HSE predicts that Rb2TlSn3F9 (Amm2, No. 38) has a calculated energy band gap of 4.45 eV.

HSE gives CsCu3S2 (P-3m1, No. 164) a calculated energy band gap of 2.60 eV.

r2SCAN+D4 gives NbSeBr (C2/m) a calculated energy band gap of 0.38 eV.

HSE predicts that GaAl4N5 (P3m1, No. 156) has a calculated energy band gap of 4.55 eV.

HSE gives Sb3O4Cl (P2/c) a calculated energy band gap of 3.81 eV.

r²SCAN gives Li2PdAu2 (R-3m, No. 166) a calculated energy band gap of 0.00 eV.

G0W0 with spin-orbit coupling gives BaAlGeH (P3m1, No. 156) a calculated energy band gap of 1.27 eV.

HSE gives KBaSeCl (R3m) a calculated energy band gap of 2.99 eV.